First-principles data

| compound | system | method | nearest-neighbor Cl-Ru distance (shortest) [angstrom] | Bader charge of the Cl solute [e] | segregation-induced normal expansion of the grain boundary, relative to the undecorated boundary [angstrom] |
|---|---|---|---|---|---|
| Cl segregated to the (21-31) twin boundary in hexagonal close-packed Ru | solute in place of Ru, solute density per area 3.21 nm⁻² | r2SCAN meta-GGA | 2.33 | -0.49 | 0.16 |